Simulation summary

* ZnLaPO [P4/nmm], vacant phosphorus site: r2SCAN with HSE06 band edges (remark: further charges may be stable) transition level above valence band (+1/0) 1.43 eV, transition level below conduction band (+1/0) 0.01 eV
* beta-Ga2O3 [C2/m], C on O's site: PBE0 (remark: C_O(+5) may not be converged) transition level above valence band (+5/+4) 0.91 eV
* IrSbS [Pbca], vacant sulfur site: r2SCAN with HSE06 band edges (remark: further charges may be stable) transition level above valence band (0/-1) 1.79 eV, transition level below conduction band (0/-1) 0.29 eV
* SrS₃ [Aea2], bromine substituting for sulfur, 8b site (0.14, 0.17, 0.64): r2SCAN+rVV10 with HSE06 band edges (remark: further charges may be stable) transition level above valence band (0/-1) 0.32 eV, transition level below conduction band (0/-1) 1.70 eV